Simulation summary

DFT (r2SCAN) run on BaAg5Al7 [Imm2] finished: lightness (L*) = 85, CIELAB red-green coordinate a* = 0.00, yellowness (b*) = -1, metric chroma C*ab = 1
DFT (r2SCAN) run on Pd8 Pt1 Sb2 [Immm, No. 71] finished: ħω_p (intraband, unscreened) = 4.19 eV, minimum Drude plasma frequency over polarization directions = 3.76 eV, quasi-static Q_LSPR (−ε1/ε2) at 633 nm = 0.37, solar energy absorption of an opaque layer = 34 %, visible transmittance T_vis at a film thickness of 10 nm = 24 %, hyperbolic bandwidth = 0.00 eV
r2SCAN+SOC run on Ag1 Fr5 O2 Te1 [P4/mmm, No. 123] finished: spin-orbit-induced spin splitting in the valence band = 0.00 meV, valence-band spin-splitting coefficient α = 0.00 eV Å, conduction-electron spin splitting = 0.00 meV, spin-splitting parameter α of the conduction band = 0.00 eV Å
DFT (r2SCAN) run on Ca6 Na1 O18 Si4 Ti1 [P-1, No. 2] finished: Vzz(Na) = -1.60 ×10²¹ V/m², asymmetry parameter of the electric field gradient at Na = 0.59, magnitude of CQ(Na) = 4.02 MHz, highest zero-field quadrupole resonance frequency of the Na nuclei = 2.13 MHz, Vzz(Ti) = -9.90 ×10²¹ V/m², asymmetry parameter of the electric field gradient at Ti = 0.14
DFT (r2SCAN) run on Au1 Sc1 Si1 [P-6m2, No. 187] finished: interband threshold energy Eib = 0.51 eV, solar energy absorption of an opaque layer = 47 %, visible transmittance T_vis at a film thickness of 10 nm = 25 %, hyperbolic bandwidth = 0.00 eV, mean interband ε″ (800–2500 nm) = 21
DFT (r2SCAN) run on B5 Ca1 Na1 O9 [P2_1/c, No. 14] finished: effective hole mass parallel to b = 6.4 m0, hole effective mass at 19 degrees from the direction perpendicular to the bc plane = 11 m0, effective mass of holes at 19° to the c-axis = 16 m0
DFT (r2SCAN) run on C1 Fe2 P1 Y1 [Cmcm, No. 63] finished: shear modulus G = 94.0 GPa, tensile modulus = 229 GPa, Poisson's coefficient ν = 0.22, mass density = 6.09 g/cm3, incompressibility K = 135 GPa, universal elastic anisotropy index = 0.15
r2SCAN+SOC run on F3 Mo1 O2 Rb1 [Imma, No. 74] finished: spin-orbit-induced spin splitting in the valence band = 0.00 meV, valence-band spin-splitting coefficient α = 0.00 eV Å, conduction-electron spin splitting = 0.00 meV, spin-splitting parameter α of the conduction band = 0.00 eV Å